r2SCAN predicts that the 197Au nuclear gamma resonance (NGR) spectrum of barium gold oxide (BaAu2O2) [No. 141] has a quadrupole splitting (Au) of -4.61 mm/s, a field gradient Vzz (Au) of -39.1 ×10²¹ V/m² and a field gradient's asymmetry (Au) of 0.84.
r2SCAN gives CaAuAl intermetallic [No. 62] a field gradient Vzz (Au) of 23.6 ×10²¹ V/m² and a field gradient's asymmetry (Au) of 0.27.
r²SCAN+rVV10 with HSE06 band edges gives nitrogen substituting for oxygen in FO3PSn [No. 14] (site 4e at 0.31 0.19 0.54, in the growth that favours it most) a formation energy with Fermi level in mid gap of 1.10 eV.
r2SCAN predicts that GePtSi2Sr [No. 107] has a field gradient's asymmetry (Si) of 0.16.
r2SCAN predicts that In4Sn intermetallic [No. 12] has an energy above hull of 60 meV/atom.
r2SCAN gives Sc2MgAu2 [P4/mbm] a field gradient Vzz (Au) of 22.4 ×10²¹ V/m², a field gradient's asymmetry (Au) of 0.58, a quadrupole coupling size (Au) of 296 MHz and a highest NQR line (Au) of 156 MHz.
r²SCAN with HSE06 band edges predicts that antisite vanadium on the aluminum sublattice in aluminum vanadium oxide (AlVO4) [No. 12] (in the growth that favours it most) has a formation energy with Fermi level in mid gap of -1.02 eV.
r2SCAN gives the 193Ir nuclear gamma resonance (NGR) spectrum of strontium rhodium iridium oxide (Sr2RhIrO6) [No. 12] a quadrupole splitting (Ir) of 0.47 mm/s, a field gradient Vzz (Ir) of 2.63 ×10²¹ V/m² and a field gradient's asymmetry (Ir) of 0.99.
GW (G0W0 from HSE06) gives copper gold indium telluride (CuAuIn2Te4) [No. 82] a theoretical least direct gap of 0.72 eV.
r²SCAN with HSE06 band edges gives antisite silicon on the tin sublattice in pabstite (BaO9Si3Sn) (in the growth that favours it most) a formation energy with Fermi level in mid gap of 0.79 eV.
r2SCAN predicts that the 197Au nuclear gamma resonance (NGR) spectrum of Sc5Pt2Au intermetallic [No. 55] has a quadrupole splitting (Au) of -2.25 mm/s, a field gradient Vzz (Au) of -20.5 ×10²¹ V/m² and a field gradient's asymmetry (Au) of 0.43.
r²SCAN+rVV10 predicts that C12H10Hg [P21/c] has a field gradient Vzz (Hg) of -124 ×10²¹ V/m², a field gradient's asymmetry (Hg) of 0.13, a quadrupole coupling size (Hg) of 1163 MHz and a highest NQR line (Hg) of 583 MHz.
r²SCAN+rVV10 gives Cs2HgI4 [P21/m] a field gradient Vzz (Hg) of -4.39 ×10²¹ V/m², a field gradient's asymmetry (Hg) of 0.96, a quadrupole coupling size (Hg) of 41.1 MHz and a highest NQR line (Hg) of 23.5 MHz.
r²SCAN+rVV10 with HSE06 band edges predicts that a carbon vacancy in C11H16Cl3N5Pd [No. 2] (site 2i at 0.05 0.22 0.07) (remark: further charges may be stable) has a transition level below conduction band (-1/-2) of 0.30 eV.
r²SCAN+SOC predicts that Fe2Rh4Ir3 [C2/m] has a magnetic anisotropy constant of 1.83 MJ/m³ and a magnetic anisotropy energy of 0.70 meV per magnetic atom.
HSE06 predicts that calcium iron chloride (CaFeCl6) [No. 15] has a sizes of the largest moments within atomic spheres (Fe) of 4.05 μB and a sizes of the largest moments within atomic spheres (Cl) of 0.45 μB.
r²SCAN+SOC predicts that HfMn2Pd9 intermetallic [No. 123] has a magnetic anisotropy constant of 0.15 MJ/m³ and a magnetic anisotropy energy of 0.085 meV per magnetic atom.
HSE06+SOC predicts that positive charge carriers (holes) in Bi2S2Se [No. 166] has a Seebeck coefficient at 900 K (doping 1e+18 per cm³) of -45 μV/K.
r²SCAN with HSE06 band edges gives manganese substituting for copper in silver copper aluminum sulfide (AgCuAl2S4) [No. 121] (in the growth that favours it most) a formation energy with Fermi level in mid gap of 0.61 eV.
r²SCAN with HSE06 band edges gives a native zirconium interstitial in pyrochlore-type La2O7Zr2 (remark: further charges may be stable) a transition level above valence band (+4/+2) of 3.86 eV and a transition level below conduction band (+4/+2) of 1.74 eV.
r²SCAN+rVV10 with HSE06 band edges gives orthorhombic Rb2P3(111)/rhombohedral GeTe(11-20) (remark: this method missed its lab check) a valence offset (film less substrate) of -0.16 eV.
r2SCAN gives BaCuO6Te2 [No. 15] a rms displacement at 298 K (Te, a) of 0.109 Å and a rms displacement at 298 K (O, a) of 0.148 Å.
HSE06+SOC predicts that electrons in Ge2TeSe [R-3m] has a highest power factor over relaxation time (with a coefficient of at least 100 microvolt per K, 300 K) of 67 ×10¹⁰ W/(m K² s).
r2SCAN gives Ti3Ni2RhGa3 [P-62m] a Curie temperature of 50 K.